First-principles data

We ran optB88-vdW//rev-vdW-DF2 on SiHF3 adsorbed on Si-terminated Mo3Si(110) (remark: the same calculation in rev-vdW-DF2 missed its lab check) and found that its E_ad (negative = bound) is -0.74 eV and its formation energy (gas-phase references: HF, SiH4, H2) is -4.81 eV.

When methanethiol adsorbed on amorphous Al2O3 with 7.2 OH per nm² (1.11 nm² cell, gas at 10 Pa) is calculated with transition-state theory on rev-vdW-DF2//r2SCAN+rVV10 (remark: not checked against measurements; one patch of a glass that a learned potential made; the slab has a lower form), the log10(equilibrium coverage) of the molecularly adsorbed species at 250 °C, as a fraction of sites and with reactions neglected is -6.2.

We ran PBE0-D3(BJ) on the gas-phase reaction cyclo[CH(SiI3)CHCHCHCH] → cyclo[CHCHCHCHCHI] + SiI2 and found that its transition-state imaginary frequency, given as a positive number is 263 1/cm, its silicon-iodine distance in the activated complex (bond being broken) is 3.418 Å, its silicon-carbon distance in the activated complex (bond being broken) is 2.795 Å and its C···I distance in the TS geometry (bond making) is 2.759 Å.

When (Y, W) co-doped anatase TiO2 (2 Y_Ti + 1 W_Ti in 8 f.u.) (most stable of the configurations tested, unstressed, P1 space group) is calculated with r2SCAN+rVV10 (remark: not checked against measurements; the anatase cell is partly reconstructed), the mean Ti–X distance (X = bonded atom) is 1.925 Å, the length of the shortest bond to any titanium atom is 1.839 Å, the effective coordination number (ECN) of titanium is 5.5, the largest titanium shift from the ideal position is 0.78 Å, the mean Y–X distance (X = bonded atom) is 2.297 Å and the length of the shortest bond to any yttrium atom is 2.180 Å.